Simulation summary

We ran r2SCAN on La4Al13 (C2/m) and found that its cell volume per atom is 22.3 A^3/atom. When SrMgGe (Pnma) is calculated with r2SCAN, the bulk elastic modulus is 44 GPa. When Er2HfS5 (Pnma) is calculated with r2SCAN, the electric field gradient Vzz at Hf is -10.1 ×10²¹ V/m², the Hf-site field-gradient asymmetry parameter is 0.86, the magnitude of CQ(Hf) is 825 MHz and the highest NQR transition frequency for Hf is 163 MHz. When LiLa2IrO6 (P21/c) is calculated with r2SCAN, the valence-band separation Ev1 − Ev2 within the VBM spin channel is 0.00 eV. We ran r2SCAN shifted to the HSE06 gap on Li2SiAs2 (Ibam) and found that its computed absorption onset energy minus bandgap is 1.07 eV, its direct-transition absorption onset at α = 10 × 10⁴ cm⁻¹ is 2.56 eV, its α at 589 nm (direct transitions only) is 2.0 per μm and its maximum theoretical PV efficiency for a 0.5-micrometer-thick absorber (direct absorption only) is 9.3 %. When InGaTe3 (Cc) is calculated with r2SCAN+rVV10, the conduction-band effective mass at 3° from [101] is 0.19 m_e, the conduction-band effective mass at 3° from [10−1] is 0.50 m_e and the electron effective mass along b is 0.74 m_e. When KV2Br8 (C2/m) is calculated with r2SCAN+U+rVV10, the m(V) is 1.47 μB. When Zr3Au5 (P4/mmm) is calculated with r2SCAN, the cell volume per atom is 19.1 A^3/atom. We ran r2SCAN+rVV10 shifted to the HSE06 gap on AgVP2S6 (P2/c) and found that its n∞ is 2.66, its high-frequency relative permittivity is 7.07, its refractive index at a wavelength of 589 nm is 2.67, its Δn (long-wavelength limit) is 0.468, its birefringence at a wavelength of 589 nm is 0.456 and its direct-transition absorption onset at α = 1 × 10⁴ cm⁻¹ is 1.65 eV. We ran r2SCAN + spin-orbit coupling on SrSc2Te4 (Cmcm) and found that its spin splitting ΔEVB is 0.00 meV, its spin-splitting parameter α of the valence band is 0.00 eV Å, its spin splitting of the conduction band is 0.00 meV and its spin-splitting coefficient α for conduction electrons is 0.00 eV Å. We ran r2SCAN+rVV10 on LiAlTe2 (I-42d) and found that its B/G is 2.23, its longitudinal sound velocity vL is 3.55 km/s, its transverse wave speed cT is 1.88 km/s, its mean acoustic wave velocity is 2.10 km/s, its Debye temperature θD is 202 K and its minimal lattice thermal conductivity (k_min) is 0.42 W/m-K. We ran r2SCAN on InGaAl2O6 (C2/c) and found that its electron effective mass perpendicular to the ab plane is 0.34 m_e, its electron effective mass along b is 0.36 m_e and its electron effective mass along a is 0.38 m_e.